{"formula": "niobium molybdenum oxide (Nb2MoO7)", "sg": "P1, triclinic", "xc": "r2SCAN+rVV10", "formation energy [eV per atom]": -2.65}
{"formula": "vanadium(III) oxyfluoride", "sg": "P21/c, monoclinic", "xc": "r2SCAN+U", "formation energy [eV per atom]": -2.83}
{"formula": "silver zinc platinum sulfide (Ag2ZnPtS4)", "sg": "R-3m, rhombohedral", "xc": "r2SCAN+rVV10", "formation energy [eV per atom]": -0.26}
{"formula": "Ag2Ca2SiO5", "sg": "P-1, triclinic", "xc": "DFT (r2SCAN)", "formation energy [eV per atom]": -2.27}
{"formula": "magnesium tungsten hydride (Mg3W2H18)", "sg": "P-3, trigonal", "xc": "r2SCANh", "formation energy [eV per atom]": -0.15}
{"formula": "gallium nitride (Ga3N2)", "sg": "P3m1, trigonal", "xc": "DFT (r2SCAN)", "formation energy [eV per atom]": -0.49}
{"formula": "erbium manganese ruthenium boride (Er2Mn3Ru4B6)", "sg": "R-3m, rhombohedral", "xc": "DFT (r2SCAN)", "formation energy [eV per atom]": -0.51}
{"formula": "indium carbide (In4C)", "sg": "Pmma, orthorhombic", "xc": "DFT (r2SCAN)", "formation energy [eV per atom]": 0.03}